DFT results

| formula | symmetry | system | theory | wavenumber below which modes carry 50% of the heat in a polycrystal with 100 nm grains [cm-1] | wavenumber below which modes carry 90% of the heat in a polycrystal with 100 nm grains [cm-1] |
|---|---|---|---|---|---|
| CaSn(BO3)2 | R-3 | 600 K | r2SCAN meta-GGA | 97 | 228 |
| MgTi2O2(PO4)2 | P21/c | at 300 K | r2SCAN meta-GGA | 97 | 297 |
| YSc3O6 | P21/m | 300 K | r2SCAN meta-GGA | 127 | 289 |
| Bi2MgS4 | C2/m | 300 K | r2SCAN meta-GGA | 44 | 164 |
| BaLa2Se4 | Pnma | 600 K | r2SCAN+rVV10 | 45 | 104 |
| Mg3Sb2 | P-3m1 | at 300 K | r2SCAN+rVV10 | 57 | 181 |
| rhombohedral LaOF | - | 300 K | r2SCAN meta-GGA | 95 | 225 |
| GaPSe2S2 | P1 | 600 K | r2SCAN+rVV10 | 47 | 94 |
| CaAlAsO | P63mc | 600 K | r2SCAN meta-GGA | 94 | 186 |
| Sm2TiO5 | Pnma | at 600 K | r2SCAN meta-GGA | 65 | 291 |
| Sr4OF6 | P42/nmc | 600 K | r2SCAN meta-GGA | 61 | 144 |
| LaHfSbO6 | P312 | at 600 K | r2SCAN meta-GGA | 66 | 250 |
| MnFeSbO6 | P42nm | 600 K | r2SCAN+U | 114 | 286 |
| Th2N2Te | I4/mmm | 600 K | r2SCAN meta-GGA | 93 | 442 |
| Ag2CdSiSe2S2 | C2 | 300 K | r2SCAN meta-GGA | 29 | 99 |
| La6Cu6O17 | P312 | 300 K | r2SCAN meta-GGA | 46 | 219 |